DFT results

mBEEF run on In3GaSb4 (C2), point defect Te_Sb (site 1 of 2), 1 in 12 (remark: doubtful: it includes the strain energy of another functional's geometry) finished: substitution energy = -0.22 eV
hybrid DFT (HSE06) run on In3GaAl4N8 (Pm), neutral In interstitial, 32-atom cell (remark: doubtful) finished: net spin moment of the cell = 0.250 μB, largest spin moment on one atom = 0.027 μB
DFT (LDA) run on FeRu3Al12 (Amm2) (remark: doubtful: it includes the strain energy of another functional's geometry) finished: energy of mixing from FeAl3 and RuAl3 in the P42/mnm structure = 4.363 meV/atom
DFT (r2SCAN) run on PtPdCu6 (P4/mmm), point defect Zn_Pd, 1 in 4 finished: substitution energy = -0.06 eV
AM05 run on Pt2Si3 (P63/mmc), point defect Ga_Si (6-fold site), 1 in 24 (remark: doubtful: it includes the strain energy of another functional's geometry) finished: substitution energy = -0.41 eV
HISS run on Sc4CSe3 (Cmmm) finished: volume = 18.3 Å³ per atom
DFT (r2SCAN) run on Mg4Zn4TeSSe6 (Cm) finished: calculated band gap = 1.89 eV
DFT (LDA) run on Rb2MoO2S2(001) surface (C2/c), 12.7 Å film finished: ionization potential = 5.87 eV